Computed values

1. amorphous ternary oxide containing indium and zinc in a mole ratio of 1 to 5, Zn atom (bonded to 4 O; 3.17 Å from the defect) at interstitial H (charge -1; as H on metal; nearest metals Zn at 1.6 Å, In at 2.1 Å, Zn at 2.6 Å, Zn at 3.2 Å and Zn at 3.2 Å): LAK on r2SCAN geometries (remark: such values missed their lab check; a learned potential made the glass; usually not the lowest form at this charge) electric quadrupole interaction constant C_Q(⁶⁷Zn) -23.2 MHz
2. a-Si3N4 slab terminated by NH2 (4.3 nm⁻²) and NH (4.3 nm⁻²), reaction [CH3O3S]* + HfCp(NMe2)3 → NMe2* + [CH3O3S]Hf(C5H5)(NMe2)2 (HfCp(NMe2)3 = (cyclopentadienyl)tris(dimethylamido)hafnium) at a full inhibitor layer of methanesulfonic acid (bound by MeSO3H + NH2* → CH3SO3* + NH3; 3.4 per nm²), 1.16 nm² cell, gas at 10 Pa: transition-state theory on r2SCAN+rVV10 (remark: not checked against measurements; from a constrained structure, not a true saddle; its edge-sharing tetrahedra may be unusually reactive; one patch of a glass that a learned potential made; the final products' energy is unknown; the slab has a lower form; with estimated vibrations) common logarithm of the net per-site reaction rate in s⁻¹ at 150 °C, competition from other reactions ignored -43.8, common logarithm of the net per-site reaction rate in s⁻¹ at 250 °C, competition from other reactions ignored -36.3, common logarithm of the net per-site reaction rate in s⁻¹ at 350 °C, competition from other reactions ignored -31.1
3. clean Cu(111), reaction Hf(NMe2)4 → Hf(NMe2)3* + NMe2* (Hf(NMe2)4 = tetrakis(dimethylamido)hafnium) at a full inhibitor layer of butylphosphonic acid (bound by BuPO3H2 → PC4H10O3* + ½ H2; 5.4 per nm²), less one molecule per cell,, 1.48 nm² cell, gas at 10 Pa: transition-state theory on rev-vdW-DF2//r2SCAN+rVV10 (remark: not checked against measurements; a surface atom is drawn up, over an unknown barrier; from a constrained structure, not a true saddle; the inhibitors move aside, over an unknown barrier; the reference layer relaxed to a lower form; with estimated vibrations) log10[k(250 °C)/s⁻¹] for the adsorbed precursor state reacting -24.1
4. Si–C bond scission in Si(OH)3–CH3 (low-k SiCOH cluster model) by HF together with H3O⁺ in water, 3 further explicit waters, etchant at 1 mol/L, its parts already together, associative path: LC-ωPBE-D3(BJ)/SMD//B3LYP-D4 (remark: this method missed its lab check) effective activation Gibbs energy at 25 °C (maximum rise above the lowest preceding minimum, reactants included) 160.4 kJ/mol, base-10 logarithm of the per-bond Eyring rate in s⁻¹ at 25 °C and a pre-associated etchant concentration of 1 mol L⁻¹ -15.3
5. neutral loss of NiPr2 on electron ionization of gaseous SnCl3(NiPr2) (products: SnCl3⁺ + NiPr2 + 2 e⁻): r2SCAN-D4//ωB97X-D3(BJ) (remark: not checked against measurements) E_th (thermochemical, 0 K) 10.97 eV
6. In-Ga-Zn oxide (amorphous, 1:2:1 metal atomic ratio), O atom (bonded to 2 Ga and 1 Zn at 1.84 to 2.05 Å), defect-free, quenched sample 4: r2SCAN with semicore states (remark: such values missed their lab check; a learned potential made the glass) ¹⁷O quadrupole coupling C_Q (eQV_zz/h) 5.10 MHz
7. amorphous InGaZnO4 (cooled at 3 K/ps), O atom (neighbours Ga at 1.88 Å (which has 4 O), Zn at 1.93 Å (4 O), Zn at 2.08 Å (4 O), Zn at 2.11 Å (4 O); 2.5 Å from the defect) at an O vacancy (charge +2; the missing O was bonded to 1 In, 1 Ga and 2 Zn; nearest metals Zn at 2.1 Å, In at 2.2 Å, Zn at 2.3 Å, Ga at 2.6 Å and Ga at 3.6 Å): HSE06 on r2SCAN geometries (remark: such values missed their lab check; a learned potential made the glass; includes a lasting rearrangement of the glass; the sign means little, as η is near 1) ¹⁷O quadrupole coupling C_Q (eQV_zz/h) -3.27 MHz, asymmetry parameter of the nuclear quadrupole interaction 0.84
8. In-Ga-Zn oxide (amorphous, 5:1:3 metal atomic ratio), O atom (bonded to 3 In and 1 Zn; 3.94 Å from the defect) at an O vacancy holding one H (charge +1; as H on metal; the missing O was bonded to 3 In and 1 Zn; nearest metals In at 2.0 Å, In at 2.2 Å, Zn at 2.2 Å, In at 2.7 Å and In at 3.5 Å): DFT (r2SCAN) (remark: not checked against measurements; a learned potential made the glass; without the cell's charged background, about 0.2 eV higher per unit of positive charge; with the core hole its sign may differ) O 1s binding energy shift in the initial-state approximation, relative to the O mean in the pristine film 0.28 eV, O 1s BE shift (initial state only, same atom, defective minus pristine) 0.01 eV
9. clean W(110), reaction SiH3(NiPr2) → SiH3* + NiPr2* (SiH3(NiPr2) = (diisopropylamino)silane), 1.13 nm² cell: optB88-vdW//r2SCAN+rVV10 (remark: not checked against measurements) reaction energy to the adsorbed products relative to the separated reactants (annealed surface) -2.79 eV
10. Ru deposition on an Ru(0001) substrate by thermal ALD with sequential exposures to Ru(MeNC(Me)NMe)2(CO)2 and (CH3)3CNH2, doses: 10 Pa for 2 s then 100 Pa for 10 s, with 5 s purges, Me-amd: N,N'-dimethylacetamidinate: a mean-field microkinetic model on rev-vdW-DF2 (worse than guessing on published processes) (remark: this model missed its lab check; the model has no sink for the precursor's carbon, so any that stays limits growth; no growth of Ru, with solid C favoured; that may be false, as this functional puts deposition too far uphill) net growth per cycle (GPC) of Ru at 100 °C 0.00 atoms/nm², net growth per cycle (GPC) of Ru at 200 °C 0.00 atoms/nm², net growth per cycle (GPC) of Ru at 300 °C 0.00 atoms/nm², net growth per cycle (GPC) of Ru at 400 °C 0.00 atoms/nm²
11. thermal ALD of CuAl2 on Al-terminated θ-CuAl2(001) from [Cu(Me-amd)]2, then AlCl3, then H2, doses: 10 Pa for 2 s then 100 Pa for 10 s then 100 Pa for 10 s, with 5 s purges, Me-amd: N,N'-dimethylacetamidinate: a mean-field microkinetic model on optB88-vdW//rev-vdW-DF2 (worse than guessing on published processes) (remark: this model missed its lab check; growth from the precursor alone may be false; the precursor already loosens a ligand as it lands; the model has no sink for the precursor's carbon, so any that stays limits growth; saturation is unsure, as dense layers rebuild the surface; no growth of CuAl2, with solid C favoured; that may be false, as this functional puts deposition too far uphill; the cycles swing, perhaps falsely, and their mean is taken) net growth per cycle (GPC) of Al at 200 °C -0.12 atoms/nm², net growth per cycle (GPC) of Cu at 200 °C -0.011 atoms/nm²
12. N occupying the oxygen site in amorphous 4:2:3 In-Ga-Zn oxide, at an O site originally bonded to Ga at 1.85 Å, Zn at 1.87 Å, In at 2.14 Å, Fermi level at the conduction band minimum, against ½N2 and ½O2: HISS (remark: a learned potential made the glass; not checked against measurements, and a related check on crystals missed; a single hole may be bound too weakly; one site in one model) formation energy of the defect in the 0 charge state 4.66 eV
13. Pd_4 on clean tetragonal W2N(001) (β-Mo2N structure), unreacted with the surface: DFT (PBEsol) (remark: the same calculation in r2SCAN+rVV10 missed its lab check; the surface is metastable, as it has a lower form) energy of the heaped or upright form less the flat-lying form 2.59 eV
14. the transition state in the aqueous oxidation of the Ge-Sn bond of GeH2(OH)-SnH3 (a cluster model of GeSn) by HO2⁻, 3 further explicit waters, etchant at 1 mol/L, one-step oxidation; at this point: Ge-O forms, Sn-O forms, Ge-Sn breaks, O-O breaks and H transfer: B3LYP-D4/C-PCM distance between the central Ge and the leaving Sn 2.838 Å, unsigned wavenumber of the imaginary mode 439 cm⁻¹, length of the forming Ge–O bond 1.908 Å, bond angle between the attacking and departing groups 66 °
15. amorphous SiO2 with one OH group to six Si (modelled as Si36O75H6), reaction Si-O + HCl → Si-Cl + H-O of one molecule with one Si-O bond, at one 1.59 Å bond picked as typical, with the attacked Si bonded to 4 O, and the leaving O to 2 Si at an angle of 172° to the bond: r2SCAN on r2SCAN+rVV10 geometries (remark: barely checked against measurements; the glass is a bond-switching model; probably about 0.2 eV too low, to judge by coupled cluster on molecules; the attacked bond doesn't fully break) transition state energy E_TS (referenced to the free gas and pristine glass) 1.85 eV, energy barrier relative to the most stable pre-reaction complex at the bond 1.44 eV
16. reaction of the F⁻ anion with B(OH)2–NHSiH3 (model compound for SiBN) that cleaves the B–N linkage in water, 3 further explicit waters, etchant at 1 mol/L, associative path: ωB97M-V/C-PCM//B3LYP-D4 (remark: this method missed its lab check) complexation free energy at 25 °C (reactant complex minus separated reactants) 13.7 kJ/mol, first transition-state free energy referenced to the reactants at infinite separation (boron–fluorine bond formation, 25 °C) 61.1 kJ/mol, free energy of intermediate 1 (adduct) at 25 °C with respect to the separated reactants 35.9 kJ/mol, relative free energy at 25 °C of the adduct formed as the second intermediate, with the sum of the isolated reactants set to zero 67.4 kJ/mol, ΔG(separated reactants → H-transfer TS3) at 25 °C 75.4 kJ/mol, ΔG(INT3, adduct) vs. separated reactants at 25 °C 73.7 kJ/mol